1. bare RuAl(110), S atom (in C4H4S; bonded to C, and to 2 Ru and Al of the surface) of reacted thiophene (rearranged), coverage 1.00 per nm²: PBEsol ΔSCF on r2SCAN+rVV10 geometries (remark: its lab check passed, but had no case like this; other products may be lower) binding energy Eb of the sulfur 2p3/2 level with respect to the Fermi energy after calibration to one experimental line 162.58 eV
2. 0.5 ML O(3-fold hollow)/Mo(110)-(2×1), S atom (in C6H13S; bonded to C, and to 3 Mo of the surface) of reacted HexSH (split into C6H13S (on Mo) and H (on Mo)), adsorbed at an areal density of 0.89/nm²: r2SCAN ΔSCF on r2SCAN+rVV10 geometries (remark: its lab check passed, but had no case like this; other products may be lower) binding energy Eb of the sulfur 2p3/2 level with respect to the Fermi energy after calibration to one experimental line 162.23 eV
3. bare α-Al2O3(0001), S atom (bonded to H and C, and to Al of the surface) of intact adsorbed EtSH, coverage 0.73 per nm²: PBEsol ΔSCF on r2SCAN+rVV10 geometries (remark: its lab check passed, but had no case like this) S 2p3/2 XPS binding energy referred to the vacuum level of the surface before adsorption and calibrated to a single measured peak 169.87 eV
4. pristine Ru(0001), S atom (in C6H5S; bonded to C, and to 2 Ru of the surface) of reacted PhSH (split into C6H5S (on Ru) and H (on Ru)), adsorbed at an areal density of 0.99/nm²: RPBE ΔSCF on r2SCAN+rVV10 geometries (remark: its lab check passed, but had no case like this; other products may be lower) binding energy Eb of the sulfur 2p3/2 level with respect to the Fermi energy after calibration to one experimental line 162.45 eV